Computed values

Sc2Co3Al (space group P63/mmc, no. 194), in the Sc2Co3In lattice / PBEsol+DMFT / largest lasting moment of a d shell in the paramagnet: 0.589 μB / largest instantaneous moment of a d shell: 1.542 μB / mass enhancement of the quasiparticles: 1.804